First-principles data

anatase titania, F-N pair (FO–NO), charge +1, spin 1/2, about Cs symmetry, nucleus: Ti with 4 O at 1.85 to 1.93 Å, 1 N at 2.00 Å and 1 F at 2.26 Å, 2.0 Å from the atom with the most spin by HSE06 hybrid DFT (remark: this charge is never the stable one) => A_iso(⁴⁷Ti) 4.91 MHz, ⁴⁷Ti anisotropic hyperfine coupling b (A∥ = a + 2b) 0.26 MHz, nuclear quadrupole coupling constant CQ of ⁴⁷Ti 37.9 MHz, η_EFG 0.15, net unpaired spin inside the atomic Voronoi polyhedron -0.021 electrons, s contribution to the site's PAW-sphere spin magnetisation -0.002 electrons